DFT results

With SevenNet-0 (machine-learned potential), we obtain for CaLaRh2 [Fm-3m, cubic] an average volume per atom of 22 Å³/atom.